Simulation summary

[r²SCAN] Li5Nb2O8 (space group P1): volume = 10.5 Å3/atom
[r²SCAN] La8Fe4Ti4SiAs3N12 (space group Pm): volumetric mass density = 6.32 g/cm^3, atomization energy per atom = 5.81 eV/atom, total DOS at the Fermi energy = 0.054 per eV per atom